Computed values

With ωB97M-V/SMD//B3LYP-D4, we obtain for the third intermediate in the aqueous cleavage of the Ge-Ge bond of GeF3-GeH3 (a cluster model of germanium) by HF2⁻ (3 further explicit waters, etchant at 1 mol/L, associative path; at this point: with the bond broken and a new group on the center) an intrinsic atomic orbital partial charge on the central germanium atom of 1.97 e and a q_IAO(leaving Ge) of -0.31 e. Calculations on R3m-phase InGaZnO4 doped on the Zn site at W/(W + Zn) = 25 at.% (3.1×10²¹ W atoms/cm³) (Ga and Zn on separate crystal planes, periodically arranged neutral dopants, cell fixed to the undoped r2SCAN one, site point group m, spin-orbit interaction omitted) with HSE06 on r2SCAN geometries (remark: this method missed its lab check; another form is close in energy, and other methods may prefer it) yield an optical effective mass along the c axis (undoped host, rigid bands, same electron concentration) of 1.05 m_0 and an optical mass tensor component normal to c for undoped host bands rigidly filled to the same electron density of 0.532 m_0. With RPBE//rev-vdW-DF2, we obtain for Ir(CH2CHCH2)(CO)3 adsorbed on Al/Ir-terminated IrAl(110) (remark: the same calculation in rev-vdW-DF2 missed its lab check on binding energies; some starts fell apart, so it may be short-lived) a harmonic ΔG_ads at 200 °C, 10 Pa of -0.10 eV, a harmonic ΔG_ads at 300 °C, 10 Pa of 0.22 eV and a harmonic ΔG_ads at 400 °C, 10 Pa of 0.55 eV. With DFT-r2SCAN, we obtain for a Zn atom (neighbours O at 2.04, 2.04, 2.07 and 2.20 Å; H at 1.72 Å; nearest metal Zn at 2.86 Å; 1.72 Å from the defect) at an O vacancy holding two H (charge +2; as one H on metal and a hydroxyl; the missing O was bonded to 2 In and 2 Zn; nearest metals In at 2.0 Å, Zn at 2.1 Å, In at 2.7 Å, Zn at 3.3 Å and Zn at 3.4 Å) in amorphous In-Zn oxide (In:Zn = 2:1) (remark: not checked against measurements; a learned potential made the glass; without the cell's charged background, about 0.2 eV higher per unit of positive charge; with the core hole its sign may differ) an initial-state Zn 1s binding energy relative to the average for zinc in the defect-free film of 0.30 eV and an initial-state contribution to the Zn 1s binding energy shift, referenced to the same atom with no defect present of 0.36 eV. With DFT-PBEsol, we obtain for C at the Σ3 (112)[1-10] symmetric tilt grain boundary in bcc Mo (one solute atom per 0.73 nm²) (remark: the same calculation in r2SCAN missed its lab check) a ΔE_seg for the lowest-energy segregation site, bulk Mo interstitial reference (negative = attractive) of -1.33 eV. Calculations on the etch step *RhF2 + *F → RhF3(g) (the Rh is an adatom, and takes F from the terrace) on Rh(111) bearing 1.0 terrace F per nm² (lateral cell area of 0.99 nm²) with RPBE//r2SCAN+rVV10 (remark: not checked against measurements; a structure isn't fully relaxed; its electronic state is in doubt; r2SCAN+rVV10's magnetism here may be an artefact; the open-shell product is less sure) yield a reaction energy to the separated products of 2.31 eV, an energy to desorb the gaseous product of 1.90 eV and a negative of the adsorption energy of the gaseous product in its most stable adsorbed form found of 2.43 eV. With RPBE on r2SCAN geometries, we obtain for one impact of a neutral 25 eV Ar atom on clean Si0.5Ge0.5(100)-p(2×2) surface with buckled dimers (incident along the normal, aimed at a point 0.1 Å from the highest Si atom, on a line that passes 0.10 Å from Si 0.9 Å below the top and 1.97 Å from Ge 3.1 Å below the top, slab at 0 K, at the moment of the greatest force on the projectile) (remark: not checked against measurements; one trajectory, not a mean) a P.E. w.r.t. the resting slab and a non-interacting projectile of 13.05 eV. With r2SCAN+rVV10, we obtain for Ti/1H-WSe2 free-standing monolayer with two adjacent top-face Se monovacancies (one Ti atom) (adatom binding site reached from the lower side) (remark: this method missed its lab check) an out-of-plane position relative to the sheet center plane of -2.24 Å. With RPBE//rev-vdW-DF2, we obtain for SiH4 adsorbed on Si-terminated ZrSi2(021) (axes c < a < b) (remark: the same calculation in rev-vdW-DF2 missed its lab check) an E_ads (negative if bound) of 0.14 eV. Calculations on H2O2 adsorbed on the hydroxylated anatase TiO2 (001) surface (4.7 terminal OH nm⁻²) (molecularly adsorbed at 0.78 per nm²) with r2SCAN+rVV10 (remark: the real surface's reconstruction is left out) yield a Q_Bader(adsorbate), net of 0.03 e and a vacuum level shift upon adsorption of -0.07 eV. Calculations on a freestanding (010)-oriented monoclinic Hf0.5Zr0.5O2 (P21/c) thin film with a thickness of 6 cation layers (Hf and Zr on alternating planes, each surface covered with 3 H2O per 27 Å² cell) with HSE06 on r2SCAN+rVV10 geometries (remark: the same calculation in r2SCAN+rVV10 missed its lab check) yield a surface energy (mean of both faces, relative to the crystal and free H2O at 0 K) of -0.40 J m⁻² and an adsorption energy per H2O relative to the bare film (negative if favorable) of -0.971 eV. Calculations on the asymmetric 44.4° grain boundary (1 -11 5)/(-1 -1 1) (Σ21) in fcc Cu with DFT-r2SCAN yield an excess volume per area, ΔV/A of 0.23 Å and a shortest Cu–Cu interatomic distance of 2.31 Å. Calculations on an O vacancy with 2 H added, near the interface between amorphous SiO2 and the amorphous InGaZnO4 beneath it (model 2) (distance from interface 1 into the amorphous SiO2: 0.4 Å) with DFT-HSE06 (remark: one site in one model; one charge is only metastable; includes a wider rearrangement of the stack; this method missed its lab check) yield a (+2/0) charge transition level above the VBM of amorphous InGaZnO4 of 2.89 eV. Calculations on the aqueous cleavage of the Si-F bond of SiH3-F by OH⁻ (3 further explicit waters, etchant at 1 mol/L, associative path) with LC-ωPBE-D3(BJ)/SMD//B3LYP-D4 (remark: this method missed its lab check; the change with temperature is unreliable; rough, as its top isn't a saddle) yield a per-bond log10 TST rate (rate in s⁻¹) for 1 M etchant at T = 80 °C of 6.9. Calculations on gaseous LuBr (name: lutetium monobromide) with ωB97M-V//ωB97X-D3(BJ) yield a Lu 6s character of the vertically ionized orbital of 83 %, a Br 4p character of the vertically ionized orbital of 5 %, a Lu 5d character of the vertically ionized orbital of 4 %, a share of the vertical-ionization hole orbital not accounted for by the isolated atoms' occupied shells of 6 % and an rms radius of the orbital vacated by ionization without geometry relaxation of 2.1 Å. With scalar-relativistic r2SCAN, we obtain for an isolated S⁰–Ba⁰ atom pair (zero of energy at infinitely separated atoms, lowest electronic state obtained) (remark: not checked against measurements) an interaction energy at a separation of 0.6 Å of 918.3 eV, an interaction energy at a separation of 0.7 Å of 554.0 eV, an interaction energy at a separation of 0.8 Å of 356.8 eV, an interaction energy at a separation of 0.9 Å of 242.8 eV, an interaction energy at a separation of 1 Å of 166.3 eV and an interaction energy at a separation of 1.1 Å of 114.2 eV.